DFT results

Within r²SCAN+rVV10, a free-standing (101) slab of polar orthorhombic (Pca21) HfO₂ with 8 cation layers (36 Å² surface cell with 1 O chemisorbed on each side in a peroxide configuration, polar along [001]) (remark: not checked against measurements; it may have no barrier to the lower form; only metastable) is found to have a mean bond length of peroxide O bound to 2 cations (at the polarization's positive face) of 2.22 Å and a mean Bader charge of peroxide O bound to 2 cations (at the polarization's positive face) of -0.69 e.